Q: What does r2SCAN+rVV10 and r2SCAN give for CaMg2SbAs (P3m1)?
A: The mean longitudinal polar phonon is 30 meV.

Q: What does r2SCAN meta-GGA give for CuPt-ordered GaAlAs2 (R3m)?
A: The mean longitudinal polar phonon is 41 meV.

Task: estimate the r2SCAN+rVV10 and r2SCAN result for SmK$_{2}$P$_{2}$S$_{7}$ (C2, no. 5).
Answer: mean longitudinal polar phonon 23 meV

Q: What does r2SCAN meta-GGA give for Bi3Al5O12 (Ia-3d)?
A: The mean longitudinal polar phonon is 57 meV.

Task: estimate the r2SCAN+rVV10 and r2SCAN result for luzonite-type Ga$_{3}$InAs$_{4}$.
Answer: mean longitudinal polar phonon 33 meV

Task: estimate the r2SCAN meta-GGA result for bixbyite scandia.
Answer: mean longitudinal polar phonon 86 meV

Task: estimate the r2SCAN meta-GGA result for OsTe2 (Pnnm).
Answer: mean longitudinal polar phonon 26 meV

Task: estimate the r2SCAN meta-GGA result for LaNiBi (F-43m).
Answer: mean longitudinal polar phonon 16 meV

Q: What does r2SCAN meta-GGA give for MgGeP$_{2}$ (magnesium germanium phosphide) (P-4m2, no. 115)?
A: The mean longitudinal polar phonon is 49 meV.

Q: What does r2SCAN+rVV10 and r2SCAN give for defect chalcopyrite ZnGa2Te4 (I-4)?
A: The mean longitudinal polar phonon is 24 meV.

Task: estimate the r2SCAN+rVV10 and r2SCAN result for SrSe$_{3}$ (P-42$_{1}$m, no. 113).
Answer: mean longitudinal polar phonon 18 meV

Q: What does r2SCAN meta-GGA give for 15R-zinc sulphide?
A: The mean longitudinal polar phonon is 42 meV.

Task: estimate the r2SCAN+rVV10 and r2SCAN result for AsOF (P2$_{1}$, no. 4).
Answer: mean longitudinal polar phonon 61 meV

Q: What does r2SCAN+U give for Sc$_{2}$Ni$_{2}$O$_{7}$ (Fd-3m, no. 227)?
A: The mean longitudinal polar phonon is 50 meV.

Q: What does r2SCAN meta-GGA give for TiP2S6 (Fdd2)?
A: The mean longitudinal polar phonon is 43 meV.

Task: estimate the r2SCAN+rVV10 and r2SCAN result for AgZn2InTe4 (I-42m).
Answer: mean longitudinal polar phonon 22 meV

Task: estimate the r2SCAN meta-GGA result for wolframite indium niobate.
Answer: mean longitudinal polar phonon 76 meV

Task: estimate the r2SCAN meta-GGA result for anatase TiO2 (I41/amd).
Answer: mean longitudinal polar phonon 97 meV

Q: What does r2SCAN meta-GGA give for GaIr$_{2}$Ta$_{2}$Sb (I-42d, no. 122)?
A: The mean longitudinal polar phonon is 28 meV.

Task: estimate the r2SCAN meta-GGA result for CaZnOS (calcium zinc oxysulfide) (Cmc2$_{1}$, no. 36).
Answer: mean longitudinal polar phonon 52 meV

Task: estimate the r2SCAN meta-GGA result for LaBS3 (Pna21).
Answer: mean longitudinal polar phonon 30 meV

Q: What does r2SCAN+rVV10 and r2SCAN give for ZrLa$_{2}$Se$_{5}$ (Pnma, no. 62)?
A: The mean longitudinal polar phonon is 24 meV.

Q: What does r2SCAN+rVV10 and r2SCAN give for ZnSr$_{2}$As$_{2}$ (Cmc2$_{1}$, no. 36)?
A: The mean longitudinal polar phonon is 23 meV.

Task: estimate the r2SCAN meta-GGA result for WNa$_{5}$O$_{4}$N (Cmc2$_{1}$, no. 36).
Answer: mean longitudinal polar phonon 49 meV